Q: What does transition-state theory on HSE06-D3(BJ)//r2SCAN+rVV10 give for the reaction HfCl4 → HfCl3* + Cl* on OH-covered m-HfO$_2$($\bar{1}$11) (terminal hydroxyls: 2.3 nm⁻², bridging hydroxyls: 2.3 nm⁻²) (1.31 nm² cell, gas at 10 Pa) (remark: r2SCAN+rVV10 missed its lab check on sticking probabilities; a higher saddle may lie on the way; other bonds change too; the product can fall back, so it assumes a further step that takes 1 s)?
A: The log10(r$_{net}$ / s⁻¹) per site at 150 °C, competing reactions neglected is -1.4, the log10(r$_{net}$ / s⁻¹) per site at 250 °C, competing reactions neglected is -1.2, the log10(r$_{net}$ / s⁻¹) per site at 350 °C, competing reactions neglected is -1.1 and the log10(r$_{net}$ / s⁻¹) per site at 450 °C, competing reactions neglected is -1.0.

Q: What does transition-state theory on HSE06-D3(BJ)//r2SCAN+rVV10 give for the reaction O-H* + RuCp2 → O-Ru(C5H5)* + CpH (RuCp2 = bis(cyclopentadienyl)ruthenium) at a full inhibitor layer of trimethoxy(propyl)silane (bound by Si(nPr)(OMe)3 + H* → SiC5H13O2* + CH4O; 2.8 per nm²), less one molecule per cell, on amorphous SiO2 with 4.1 OH per nm² (1.45 nm² cell, gas at 10 Pa) (remark: not checked against measurements; one patch of a glass that a learned potential made; the slab has a lower form; with estimated vibrations)?
A: The log10(r$_{net}$ / s⁻¹) per site at 150 °C, competing reactions neglected is -25.6, the log10(r$_{net}$ / s⁻¹) per site at 250 °C, competing reactions neglected is -20.8 and the log10(r$_{net}$ / s⁻¹) per site at 350 °C, competing reactions neglected is -17.6.

Q: What does transition-state theory on optB88-vdW//r2SCAN+rVV10 give for the reaction HexSH → C6H13S* + H* (by S-H scission, opening one of the surface's Si-N bonds; HexSH = hexanethiol) on amorphous Si$_3$N$_4$ surface with 4.3 NH$_2$ nm⁻² and 4.3 NH nm⁻² (1.16 nm² cell, gas at 10 Pa) (remark: r2SCAN+rVV10 missed its lab check on sticking probabilities; its edge-sharing tetrahedra may be unusually reactive; one patch of a glass that a learned potential made; the product can fall back, so it assumes a further step that takes 1 s; the slab has a lower form; with estimated vibrations)?
A: The log10(r$_{net}$ / s⁻¹) per site at 150 °C, competing reactions neglected is -4.1, the log10(r$_{net}$ / s⁻¹) per site at 250 °C, competing reactions neglected is -6.2, the log10(r$_{net}$ / s⁻¹) per site at 350 °C, competing reactions neglected is -7.7 and the log10(r$_{net}$ / s⁻¹) per site at 450 °C, competing reactions neglected is -8.8.

Q: What does transition-state theory on r2SCAN+rVV10 give for the reaction [C5H9O2]* + Ru(EtCp)2 → EtCp* + [C5H9O2]Ru(EtCp)* (Ru(EtCp)2 = bis(ethylcyclopentadienyl)ruthenium) at a full inhibitor layer of pivalic acid (bound by tBuCOOH → C5H9O2* + ½ H2; 3.9 per nm²), less one molecule per cell, on pristine (100) surface of TiN (1.78 nm² cell, gas at 10 Pa) (remark: not checked against measurements; a lower path may exist; a structure isn't fully relaxed; from a constrained structure, not a true saddle; its electronic state is in doubt; the final products' energy is unknown; with estimated vibrations)?
A: The log10(r$_{net}$ / s⁻¹) per site at 150 °C, competing reactions neglected is -80.1, the log10(r$_{net}$ / s⁻¹) per site at 250 °C, competing reactions neglected is -65.0 and the log10(r$_{net}$ / s⁻¹) per site at 350 °C, competing reactions neglected is -54.7.